Simulation summary

In the lab, AsSe (monoclinic, P21/c) at ambient pressure shows a density of 4.811 g/cm³. AsSe (Cmc2_1, #36) (at 4.5 gigapascals) was studied in r2SCAN+D3(BJ), where its cell parameter a equals 10.92 Å, its b-axis lattice constant equals 4.880 Å, its unit-cell edge length c equals 9.360 Å, its mass per unit volume equals 6.147 g/cm3, its average nearest-neighbor distance equals 2.474 Å and its min. NN distance for As equals 2.468 Å.
Within GGA-PBEsol, Na2SnS2Te (Imm2, #44) (remark: doubtful) is found to have a hole effective mass (harmonic mean over directions) of 0.778 mₑ.